* indium aluminum nitride (InAl5N6) in Cm, neutral vacant nitrogen site (Va_N) (site 6 of 6), 36-site supercell: DFT (PBEsol) (remark: doubtful: the moment doesn't fit the electron count, so bands are partly filled on this k-mesh) total spin magnetic moment of the cell 0.627 Bohr magnetons, largest local spin magnetic moment μ_spin 0.047 Bohr magnetons
* Mn2SSe in R-3m, neutral Se-on-S antisite, 28-atom cell: DFT (PBEsol) total spin magnetic moment of the cell 0.000 Bohr magnetons, largest local spin magnetic moment μ_spin 4.007 Bohr magnetons
* ordered CdSe0.75Te0.25 in Cm, arsenic at the selenium position (As_Se) (site 2 of 3), 1 in every 12 substituted: TPSS (remark: doubtful: the moment doesn't fit the electron count, so bands are partly filled on this k-mesh) total spin magnetic moment of the cell 0.555 Bohr magnetons, largest local spin magnetic moment μ_spin 0.101 Bohr magnetons
* GaSe, neutral Ga vacancy in a sheet, under -0.8% of biaxial strain in its plane, 36-atom cell: DFT (LDA) (remark: doubtful: the moment doesn't fit the electron count, so bands are partly filled on this k-mesh) total spin magnetic moment of the cell 0.620 Bohr magnetons, largest local spin magnetic moment μ_spin 0.027 Bohr magnetons
* ordered Ba0.5Sr0.5TiO3 in P4mm, nitrogen at the oxygen position (N_O) (site 2 of 4), 1 in every 24 substituted: DFT (PBE) total spin magnetic moment of the cell 1 Bohr magnetons
* gold lanthanum oxide (AuLaO2) in P6_3/mmc, lead at the lanthanum position (Pb_La), 1 in every 8 substituted: RPBE (remark: doubtful: the moment doesn't fit the electron count, so bands are partly filled on this k-mesh) total spin magnetic moment of the cell 0.772 Bohr magnetons, largest local spin magnetic moment μ_spin 0.111 Bohr magnetons
* HfTiO4 in Pmc21, In substituting for Ti, 1 in 4: DFT (PBEsol) total spin magnetic moment of the cell 0.999 Bohr magnetons, largest local spin magnetic moment μ_spin 0.276 Bohr magnetons
* lanthanum yttrium aluminum oxide (LaYAl2O6) in R32, hafnium at the yttrium position (Hf_Y), 1 in every 4 substituted: DFT (r2SCAN) total spin magnetic moment of the cell 1 Bohr magnetons, largest local spin magnetic moment μ_spin 0.506 Bohr magnetons
* ordered In0.25Ga0.75Se0.75S0.25 in P3m1, cadmium at the indium position (Cd_In), +2% biaxial strain in the (0001) plane (indexed on the ordered cell), 1 in 4: PBE+D3 (remark: doubtful) total spin magnetic moment of the cell 0.197 Bohr magnetons, largest local spin magnetic moment μ_spin 0.031 Bohr magnetons
* tetragonal SrC2, lanthanum at the strontium position (La_Sr), 1 in every 8 substituted: DFT (PBE) (remark: doubtful: the moment doesn't fit the electron count, so bands are partly filled on this k-mesh) total spin magnetic moment of the cell 0.552 Bohr magnetons, largest local spin magnetic moment μ_spin 0.030 Bohr magnetons
* M'-YTaO4 in P2/c, Ti substituting for Ta, 1 in 4: DFT (PBE) total spin magnetic moment of the cell 0.993 Bohr magnetons, largest local spin magnetic moment μ_spin 0.131 Bohr magnetons
* yttrium scandium aluminum nitride (YScAlN3) in P3m1, neutral vacant nitrogen site (Va_N) (next to 3 Sc and 3 Y), 24-site supercell: DFT (LDA) (remark: doubtful) total spin magnetic moment of the cell 0.000 Bohr magnetons, largest local spin magnetic moment μ_spin 0.000 Bohr magnetons